Computed values

## silver zinc vanadium oxide AgZnVO4 (space group #82)
DFT-PBEsol results
C33: 85.34 GPa
C44: 18.78 GPa
Voigt-Reuss-Hill Poisson ratio ν_VRH: 0.388
speed of sound (longitudinal, polycrystalline): 4.302 km s⁻¹
transverse acoustic velocity vT in polycrystalline form: 1.840 km s⁻¹
θD from elastic constants: 251.4 K

## MgZr2Ti intermetallic (space group #123)
DFT-r2SCAN results
DOS within ~0.2 eV of EF: 0.855 states/eV per atom
Drude ħω_p (rms average over x, y and z): 3.508 eV
ħω_p,ab: 3.709 eV
free-carrier plasma energy in the c direction: 3.064 eV
product of resistivity and electron mean free path, averaged over directions: 14.67 10⁻¹⁶ Ω m²
(ρλ)_ab: 13.02 10⁻¹⁶ Ω m²